Simulation summary

[HSE06+D3] Zr3Pt2S7Se3 (P3m1): cell volume per atom = 22 Å³ per atom
[PET-OMAD-S (machine-learned potential)] C₄Ta₃Zr (C2/m), [100] axis strained by +1.6%, remaining dimensions unchanged: E_strain = 3.953 meV per atom, axial stress under uniaxial loading (tensile positive) = 6.949 GPa
[rev-vdW-DF2] AsS₂ (C2/m): directional harmonic mean hole mass ⟨1/mh*⟩⁻¹ = 0.263 m_e
[HSE06 hybrid DFT] MnN₂Se₂ (P3̄m1): density of states within about 0.2 eV of the Fermi energy = 0.109 states/eV per atom, spin polarization around the Fermi energy = 99.98 %, maximum atom-resolved spin moment = 3.664 μB
[r2SCAN meta-GGA] Co4P6N12S (I-43m) (remark: not the ground state; doubtful): directional harmonic mean hole mass ⟨1/mh*⟩⁻¹ = 6.914 m_e
[GW (G0W0 from r²SCAN)] In3Al5Sb7As (R3m), on the lattice of Ga3Al5Sb7As: calculated minimum vertical band gap = 0.555 eV
[r2SCAN meta-GGA] Cr₃Fe (P6₃/mmc): calculated energy band gap = 0.0 eV
[DFT (PBEsol)] ordered FeSbSe₀.₇₅S₀.₂₅ (P1), pressure: 10 GPa: calculated energy band gap = 0.6 eV
[Stillinger-Weber (force field)] Hg3Zn4Te7 (R3m), R3m order with 43% unlike pairs: minimum optical phonon frequency ω_min at the Γ point (imaginary modes negative) = 18.05 1/cm
[r2SCAN meta-GGA] MgSn2Bi2 (R-3m): density of states within about 0.2 eV of the Fermi energy = 0.282 states/eV per atom, G_VRH = 21.82 GPa, Hill-averaged Young's modulus = 55.62 GPa, C11 = 77.41 GPa, C12 = 26.01 GPa, C13 = 28.29 GPa
[r2SCAN meta-GGA] Bi₄CoP₄Rh₃ (P1): density of states within about 0.4 eV of the Fermi energy = 0.223 states/eV per atom
[DFT (PBEsol)] Nb5Se4 (I4/m), on the lattice of Hf5Se4: density of states within about 0.2 eV of the Fermi energy = 0.556 states/eV per atom, G_VRH = 47.29 GPa, Hill-averaged Young's modulus = 112.7 GPa, C11 = 109.3 GPa, C12 = 46.60 GPa, C13 = 24.70 GPa